{"formula": "LaSi2", "sg": "P6/mmm", "xc": "r2SCAN", "mean Bader charge (La) [e]": 1.41, "mean Bader charge (Si) [e]": -0.71}
{"formula": "IrTeSe4", "sg": "C2/m", "xc": "r2SCAN+rVV10", "mean Bader charge (Ir) [e]": 0.28, "mean Bader charge (Te) [e]": 0.77, "mean Bader charge (Se) [e]": -0.26}
{"formula": "La3CuAu2", "sg": "Cmmm", "xc": "r2SCAN", "mean Bader charge (La) [e]": 1.41, "mean Bader charge (Cu) [e]": -1.14, "mean Bader charge (Au) [e]": -1.54}
{"formula": "LaFeSiN", "sg": "P4/nmm", "xc": "r2SCAN", "mean Bader charge (La) [e]": 1.76, "mean Bader charge (Fe) [e]": -0.03, "mean Bader charge (Si) [e]": 0.33, "mean Bader charge (N) [e]": -2.06}
{"formula": "TiMnCu4Al2", "sg": "P4/mmm", "xc": "r2SCAN", "mean Bader charge (Ti) [e]": 1.33, "mean Bader charge (Mn) [e]": 0.62, "mean Bader charge (Cu) [e]": -1.14, "mean Bader charge (Al) [e]": 1.30}
{"formula": "Sr2Pt3Al9", "sg": "C2/c", "xc": "r2SCAN", "mean Bader charge (Sr) [e]": 1.20, "mean Bader charge (Pt) [e]": -4.35, "mean Bader charge (Al) [e]": 1.18}
{"formula": "La2Pd4AgSi3", "sg": "P-4m2", "xc": "r2SCAN", "mean Bader charge (La) [e]": 1.64, "mean Bader charge (Pd) [e]": -0.87, "mean Bader charge (Ag) [e]": -0.19, "mean Bader charge (Si) [e]": 0.13}
{"formula": "ErSi", "sg": "Pnma", "xc": "r2SCAN", "mean Bader charge (Er) [e]": 1.41, "mean Bader charge (Si) [e]": -1.41}
{"formula": "Ca5Ag2N2", "sg": "C2/m", "xc": "r2SCAN+rVV10", "mean Bader charge (Ca) [e]": 1.33, "mean Bader charge (Ag) [e]": -1.31, "mean Bader charge (N) [e]": -2.02}
{"formula": "Ca4MnN4", "sg": "P-1", "xc": "r2SCAN", "mean Bader charge (Ca) [e]": 1.41, "mean Bader charge (Mn) [e]": 1.41, "mean Bader charge (N) [e]": -1.77}
{"formula": "Ba4BiAsI2", "sg": "P2/m", "xc": "r2SCAN+rVV10", "mean Bader charge (Ba) [e]": 1.34, "mean Bader charge (Bi) [e]": -1.79, "mean Bader charge (As) [e]": -1.90, "mean Bader charge (I) [e]": -0.84}
{"formula": "Zr4Ni7Ge6", "sg": "Im-3m", "xc": "r2SCAN", "mean Bader charge (Zr) [e]": 1.62, "mean Bader charge (Ni) [e]": -0.43, "mean Bader charge (Ge) [e]": -0.58}
{"formula": "Ba3AlP3", "sg": "Cmce", "xc": "r2SCAN+rVV10", "mean Bader charge (Ba) [e]": 1.33, "mean Bader charge (Al) [e]": 2.06, "mean Bader charge (P) [e]": -2.02}
{"formula": "CaPdAs2", "sg": "Cmcm", "xc": "r2SCAN", "mean Bader charge (Ca) [e]": 1.46, "mean Bader charge (Pd) [e]": -0.44, "mean Bader charge (As) [e]": -0.51}
{"formula": "K6U5O15(AsO4)2", "sg": "P2_1/c", "xc": "r2SCAN", "mean Bader charge (K) [e]": 0.89, "mean Bader charge (U) [e]": 3.04, "mean Bader charge (As) [e]": 2.81, "mean Bader charge (O) [e]": -1.14}
{"formula": "SrIn2P2", "sg": "P2_1/m", "xc": "r2SCAN+rVV10", "mean Bader charge (Sr) [e]": 1.47, "mean Bader charge (In) [e]": 0.60, "mean Bader charge (P) [e]": -1.34}